Calculated properties

## Rb3TeF (space group Pm-3m), +3% biaxial strain in the (001) plane, other dimensions held
DFT-LDA results
remark: without LO-TO splitting
highest optical phonon frequency at Γ: 212 cm^-1

## HfAlC2 (space group P4/mmm), +1.2% uniaxial strain along [001]
r2SCAN meta-GGA results
remark: without LO-TO splitting
highest optical phonon frequency at Γ: 637 cm^-1

## NiPdAg2O4 (space group P2/m), +2% biaxial strain in the (001) plane, other dimensions held
PET-MAD-S 1.6 (machine-learned potential) results
remark: without LO-TO splitting
highest optical phonon frequency at Γ: 654 cm^-1

## Ta2Nb (space group P4/nmm)
PET-OMat-S (machine-learned potential) results
remark: without LO-TO splitting
highest optical phonon frequency at Γ: 188 cm^-1

## LaAlSe2 (space group Pmn21)
PET-OMat-S (machine-learned potential) results
remark: without LO-TO splitting
highest optical phonon frequency at Γ: 318 cm^-1

## Hg4SSeTe2 (space group I-42m)
DFT (PBEsol) results
remark: without LO-TO splitting
highest optical phonon frequency at Γ: 234 cm^-1

## PbSc2GeO6 (space group R3)
MACE-MPA-0 (machine-learned potential) results
remark: without LO-TO splitting
highest optical phonon frequency at Γ: 634 cm^-1

## YInSe2 (space group R-3m)
DFT (PBEsol) results
remark: without LO-TO splitting
highest optical phonon frequency at Γ: 202 cm^-1